PBE run on MoNbRu2 in P4mm finished: volume per atom = 15.7 Å^3/atom
PET-OMat-S (machine-learned potential) run on L10 FePd in P4/mmm, at 2.5 GPa finished: volume per atom = 12.8 Å^3/atom
LDA run on HfSiN2O in Cc, on the lattice of GeSiN2O finished: average nearest-neighbor distance = 1.703 Å, avg. NN distance at the Hf site (4 neighbors) = 1.994 Å
LAK run on AlO6Y3 in R-3 (remark: doubtful: it includes the strain energy of another functional's geometry) finished: formation energy per atom = -3.61 eV atom⁻¹
RPBE run on C2HfSi in P6_3mc finished: hole effective mass m_h* harmonically averaged over directions = 1.309 m0
MACE-MPA-0 (machine-learned potential) run on Al2As4Ga3Sb in R3m finished: Voigt–Reuss–Hill shear modulus = 29.96 GPa, VRH Young's modulus = 77.81 GPa, stiffness matrix element C11 = 112.6 GPa, stiffness matrix element C12 = 43.65 GPa, stiffness matrix element C13 = 36.00 GPa, stiffness matrix element C33 = 123.0 GPa
PBE+U run on Fe4NaO12V3 in P-1 finished: magnetic moment per atom = 0.00 Bohr magnetons per atom
PBE run on Ge3N8Si3 in Imm2 finished: volume per atom = 9.3 Å^3/atom